{"compound": "monoclinic ZrO2", "space_group": "P21/c", "system": "interstitial C", "method": "HSE", "remark": "a lower state may be missing; the host's gap may be too narrow; this method missed its lab check", "(2-/2+) CTL above the VBM [eV]": 3.63, "(2-/2+) CTL below the CBM [eV]": 1.66}